Simulation summary

crystal; case; functional; remark; result
diamond cubic silicon; substitutional Pt dopant (Pt(Si)), charge 0, atom: Si with 3 Si at 2.33 to 2.34 Å and 1 Pt at 2.35 Å, 2.3 Å from the defect; r2SCAN ΔSCF; "such values missed their lab check; the ground state's spin is unsure; one k-point can split like atoms by about 0.3 eV; the frozen core may make Si's shifts 10 to 20% too large"; "Si 2p core-level shift relative to the perfect crystal -0.67 eV; initial-state term of ΔEB(Si 2p) (defective minus perfect crystal) -0.62 eV; final-state contribution to the Si 2p core-level shift relative to the perfect crystal -0.05 eV"
SiO2 on Si(001) (model 3); "Si atom (bonded to 1 F at 1.61 Å and 3 Si at 2.36 to 2.42 Å; bonded to the added F; 0.8 Å into the Si from the interface) at a Si dangling bond (backed by three Si) with added F (charge 0; 0.1 Å into the Si from the interface) in a stack"; r2SCAN ΔSCF on HSE06 geometries; "atoms' shifts narrowly missed their lab check; one small model of the interface; the frozen core made Si's shifts 12% too large in test molecules"; Si 2p BE shift (zero at the mean line inside defect-free Si) 1.23 eV